The initial uptake of HfCl4 after the inhibitor acetic acid (100 Pa; a full layer wherever it stays) on bare Cu(111) versus methylated amorphous SiO2 (a model of SiOCH), with 2.8 Si-CH3 and 1.4 OH per nm² (precursor at 10 Pa) was studied in transition-state theory on r2SCAN+rVV10 (no better than guessing on published processes) (remark: this method missed its lab check on sticking probabilities; first steps on ideal surfaces, not a film's selectivity; one patch of a glass that a learned potential made; the slab may have a lower form; this approach missed its lab check on selectivity; uptake on Cu(111) is rough), where its log10 of the uptake rate on Cu(111) over that on SiOCH (150 °C) equals 7.2, its log10 of the uptake rate on Cu(111) over that on SiOCH (250 °C) equals 6.6 and its log10 of the uptake rate on Cu(111) over that on SiOCH (350 °C) equals 6.1.